trigonal Bi₂In₆Ni (space group P31m), neutral bismuth self-interstitial, periodic cell with 27 atoms by BEEF-vdW (remark: doubtful: the cell, or its vacuum, may be too small for this result) → density of states N(E) averaged over approximately EF ± 0.4 eV 0.451 states/eV per atom
hexagonal Fe₃V₂Ge (space group P6₃/mmc) by BEEF-vdW → density of states N(E) averaged over approximately EF ± 0.4 eV 1.043 states/eV per atom, spin polarisation near the Fermi level 19.71 %, maximum atom-resolved spin moment 1.720 μB